HfTiNbCu (space group P4mm, No. 99) was studied in SevenNet-l3i5 (machine-learned potential) (remark: doubtful: it relaxed to a cell whose proportions differ from the given one's by over 8%), where its G_VRH equals 30.75 GPa, its Young's modulus (Voigt–Reuss–Hill average) equals 85.59 GPa, its elastic constant C11 equals 171.7 GPa, its elastic constant C12 equals 109.0 GPa, its elastic constant C13 equals 120.8 GPa and its elastic constant C33 equals 142.0 GPa.